Calculated properties

According to r2SCAN, regular As-As bond + 2 F, near the Al2O3/In0.5Ga0.5As(001) interface, As-terminated (interface 2: In0.5Ga0.5As(001)/Al2O3, lower In0.5Ga0.5As face, As termination, 1.2 Å into In0.5Ga0.5As) (remark: one site in one model; a lower state of another sort isn't counted; the passivant doesn't stay bonded at the defect; includes a wider rearrangement of the stack; not checked against measurements) has a binding energy (positive if bound) relative to 2 separate atoms of interstitial F 8.6 Å into the In0.5Ga0.5As (Fermi level at the VBM of In0.5Ga0.5As) of 3.08 eV, a binding energy (positive if bound) relative to 2 separate atoms of interstitial F 8.6 Å into the In0.5Ga0.5As (Fermi level at mid-gap of In0.5Ga0.5As) of 2.98 eV and a binding energy (positive if bound) relative to 2 separate atoms of interstitial F 8.6 Å into the In0.5Ga0.5As (Fermi level at the CBM of In0.5Ga0.5As) of 2.93 eV.